Computed values

When the ligand redistribution NbCl5(g) + BH3(g) → NbHCl4(g) + BH2Cl(g) is calculated with collision-limit rate theory on PW6B95-D3(BJ)//ωB97X-D3(BJ) (remark: not checked against measurements; no saddle was found, and the real rate may be far lower), the log10 rate constant (upper bound, cm3 molecule-1 s-1, 100 °C, high-P limit) is -9.3, the log10 rate constant (upper bound, cm3 molecule-1 s-1, 200 °C, high-P limit) is -9.2, the log10 rate constant (upper bound, cm3 molecule-1 s-1, 300 °C, high-P limit) is -9.2 and the log10 rate constant (upper bound, cm3 molecule-1 s-1, 400 °C, high-P limit) is -9.1. When Ruddlesden-Popper Sr3Ti2O7 ((001) film at -0.5% biaxial strain, space group I4/mmm, the ideal Ruddlesden-Popper cell's axes a ≤ b) is calculated with DFT (LDA) (remark: the same calculation in r2SCAN+rVV10 missed its lab check; r2SCAN+rVV10 missed a lab check of how strain shifts anatase's soft mode), the polar soft-mode frequency ωSM along a is 138 1/cm, the frequency of the soft mode polarized along b is 138 1/cm, the soft phonon frequency for polarization along c is 199 1/cm, the soft-mode dielectric strength normalised to the sum over all polar phonons (E ∥ a) is 0.33, the fraction of the b-axis ionic permittivity due to the soft mode is 0.33 and the relative contribution of the soft mode to the lattice dielectric constant along c is 0.34. When the Σ67 (337)[1-10] symmetric tilt grain boundary in rock-salt TaC is calculated with DFT-PBEsol (remark: not checked against measurements), the interfacial energy of the grain boundary is 2.451 J/m^2. We ran LAK on r2SCAN geometries on an O atom (bonded to 1 In and 2 Ga at 1.89 to 2.12 Å) in amorphous multicomponent oxide with In, Ga and Zn cations in a mole ratio of 3:2:1 (defect-free, quenched sample 2) (remark: such values missed their lab check; a learned potential made the glass) and found that its ¹⁷O NMR quadrupolar coupling parameter C_Q is 3.31 MHz. We ran HSE06-D3(BJ)//r2SCAN+rVV10 on the ligand transfer F* + AlCl(CH3)2 → Cl* + AlF(CH3)2, which hands Cl to a top Al atom (originally bonded to 3 O and 3 F; already with 1 Cl in place of as many F) on fluorinated α-Al2O3(0001) with 15.3 F/nm² (1.37 nm² cell) (remark: not checked against measurements; a surface atom is also pulled from its site) and found that its ΔE_rxn (separated reactants → adsorbed products, before desorption) is 0.51 eV. We ran harmonic transition-state theory on RPBE//rev-vdW-DF2 on Si(CH3)3(OC(CH3)(CHC(CH3)(O)))* → acac* + Si(CH3)3* on Ir(111) (acac: acetylacetonate) (remark: the reactant is unbound in this method, so this means little) and found that its log10 of the rate constant of the forward reaction in s⁻¹ at 200 °C is -1.8, its log10 of the rate constant of the forward reaction in s⁻¹ at 300 °C is 0.8 and its log10 of the rate constant of the forward reaction in s⁻¹ at 400 °C is 2.6. We ran DD-r2SCAN on Mn on Hf's site in HfZrO4 (space group Pc) (net spin 2 μB at charge +1 and 3 μB at charge 0) (remark: the spin is unsure; may be a broken-symmetry spin state) and found that its (0/1+) level relative to the valence band maximum is 1.28 eV and its (0/1+) level's depth below the conduction band minimum is 5.05 eV. We ran DFT-HSE06 on Cr on Ga's site in InGaZnO4 (space group P2/m) (with its cations ordered, net spin 2 μB at charge +1 and 3 μB at charge 0) (remark: such barriers missed their lab check, and real ones can be far lower) and found that its classical barrier for electron capture at charge state +1 (configuration-coordinate diagram) is 0.02 eV, its non-radiative electron-capture barrier by Marcus theory, starting from charge state +1 is 0.02 eV, its Eb,p (classical, CC diagram, q = 0 before capture) is 0.11 eV and its Eb (Marcus), hole capture, q = 0 is 0.08 eV.